Computed values

(0 0 1) tetragonal AlGaIr2Co2Ti2 surface (space group P-4m2), terminated by half a layer of TiGa over CoIr by r2SCAN meta-GGA => outer atoms move out from slab middle (Ti) -0.19 Å, outer atoms move out from slab middle (Ga) -0.13 Å
γ-CoV2O6 (space group P-1), (110) surface, ending in O over half a plane of O, O, V and V2O2, from the bulk band edges by HSE06 hybrid DFT => electron affinity 5.84 eV
tetragonal CuSrSeF (space group P4/nmm) by r2SCAN meta-GGA => energy above hull 0.0 meV/atom, cohesive energy 4.53 eV/atom, density 5.70 g/cm³
(3 1 0) tetragonal VMg4O5 surface (space group I4/m), terminated by VMg4O5 over VMg4O5 by r²SCAN+U => surface energy 1.15 J/m²
(1 0 0) cubic Ga8Cu3Mo2 surface (space group I-43d), terminated by 4 Cu over Mo2Cu by r2SCAN meta-GGA => work function 4.01 eV
(1 1 0) cubic TiZr3O surface (space group Pm-3m), terminated by ZrTiO over 2 Zr by r2SCAN meta-GGA => work function 2.96 eV
rhombohedral ZrIn2I6 (space group R-3) by r²SCAN+rVV10 => volume 40.0 Å³ per atom
trigonal Bi4As2Se3 (space group P-3m1) by r²SCAN+rVV10 => layer electron affinity 5.03 eV, layer thickness between outermost nuclei 14.01 Å, layer strain when freed -0.2 %, layer spacing in the crystal 16.70 Å, shortest contact between layers 3.63 Å
cubic ZnMg3Te4 (space group P-43m), magnesium monovacancy (VMg), in the growth that favours it most by r²SCAN+rVV10 with HSE06 band edges (remark: further charges may be stable) => formation energy with Fermi level at valence band top (charge +4) 1.91 eV, formation energy with Fermi level at valence band top (charge +3) 1.37 eV, formation energy with Fermi level at valence band top (charge +2) 1.47 eV, formation energy with Fermi level at valence band top (charge 0) 2.25 eV, formation energy with Fermi level at valence band top (charge -1) 2.79 eV, formation energy with Fermi level at valence band top (charge -2) 4.22 eV
hexagonal Nb3MnS6 (space group P6_322) by r2SCAN meta-GGA => magnetic moment 0.43 μB per atom
monoclinic Nb7S12 (space group C2/m) by r²SCAN+rVV10 => layer net moment 0.77 μB per formula unit, layer thickness between outermost nuclei 9.40 Å, layer strain when freed 0.0 %, layer spacing in the crystal 12.42 Å, shortest contact between layers 3.58 Å
MgZnS2 (space group P3m1), (10-10) surface, ending in MgS over ZnS, from the bulk band edges by r2SCAN meta-GGA => electron affinity 2.94 eV
TiLuO3 perovskite by r²SCAN+U => energy above hull 0.0 meV/atom, density 7.97 g/cm³
(01-12) rhombohedral PtCa4O6 surface (space group R-3c), terminated by half a layer of O over half a layer of PtO and Ca by r2SCAN meta-GGA => outer atoms move out from slab middle (O) -0.46 Å
LaAsTe (space group Pnma), (001) surface, ending in LaTe over As, from the bulk band edges by HSE06 hybrid DFT => ionization energy 4.14 eV
Tb0.5Mg0.5S (space group Fm-3m), random alloy by r2SCAN meta-GGA => volume 19.7 Å³ per atom
chalcopyrite CuGaS2 (space group I-42d), interstitial H, in the growth that favours it most by r²SCAN with HSE06 band edges (remark: further charges may be stable) => formation energy with Fermi level at valence band top (charge +1) 0.98 eV, formation energy with Fermi level at valence band top (charge 0) 2.34 eV, formation energy with Fermi level at valence band top (charge -1) 3.52 eV
wurtzite BeTe, lithium substitutional on beryllium (LiBe) by HSE06 hybrid DFT => transition level above valence band (0/-1) 0.12 eV, transition level below conduction band (0/-1) 2.80 eV
tetragonal TiSrO3 (space group P4mm), lanthanum substitutional on strontium (LaSr), in the growth that favours it most by r²SCAN with HSE06 band edges (remark: By its imaginary polar vibration the perfect crystal would distort at 0 K, and these numbers are for the undistorted form) => formation energy with Fermi level in mid gap -1.47 eV
Al2(CN2)3 (space group R-3c), Al vacancy by r²SCAN with HSE06 band edges => emission width at 300 K (electron capture at charge -2) 0.62 eV
hexagonal La2O3, nitrogen interstitial (N_{i}), in the growth that favours it most by r²SCAN with HSE06 band edges (remark: further charges may be stable) => formation energy with Fermi level at valence band top (charge +3) -0.38 eV, formation energy with Fermi level at valence band top (charge +2) 0.75 eV, formation energy with Fermi level at valence band top (charge +1) 2.40 eV, formation energy with Fermi level at valence band top (charge 0) 4.54 eV, formation energy with Fermi level at valence band top (charge -1) 7.00 eV, formation energy with Fermi level at valence band top (charge -2) 10.88 eV
gunningite (ZnSO4·H2O), (1 1 -1) surface plane, terminated by O over SOH by r2SCAN meta-GGA => surface energy 0.57 J/m²
wurtzite GaN (space group P63mc), C on Ga's site next to C on Ga's site by HSE06 hybrid DFT => binding energy (positive if they attract) (C_Ga(+1) + C_Ga(+2) → C_Ga–C_Ga(+3)) 0.95 eV, binding energy (positive if they attract) (C_Ga(+1) + C_Ga(+1) → C_Ga–C_Ga(+2)) 0.90 eV, binding energy (positive if they attract) (C_Ga(+1) + C_Ga(+1) + e⁻ → C_Ga–C_Ga(+1)) 1.60 eV, binding energy (positive if they attract) (C_Ga(+1) + C_Ga(+1) + 2 e⁻ → C_Ga–C_Ga(0)) 2.17 eV, binding energy (positive if they attract) (C_Ga(+1) + C_Ga(+1) + 3 e⁻ → C_Ga–C_Ga(-1)) 2.57 eV, binding energy (positive if they attract) (C_Ga(+1) + C_Ga(+1) + 4 e⁻ → C_Ga–C_Ga(-2)) 2.66 eV
(0 0 1) monoclinic PuRb2O2Cl4 surface (space group C2/m), terminated by Rb over O by r²SCAN+rVV10 => surface energy 0.19 J/m²